Simulation summary

HSE06@PBE gives a free-standing 2D crystal of BiInSe₃ (remark: doubtful) an electron affinity χ of 4.4 eV.